{"compound": "triclinic LuAl7Te16O44", "space_group": "#1", "method": "r2SCANh", "enthalpy of formation [eV per atom]": -1.73}
{"compound": "MgGaVO4", "space_group": "P4122", "system": "(001) surface", "method": "r2SCAN+U", "remark": "may be polar", "surface energy σ [J m-2]": 1.54}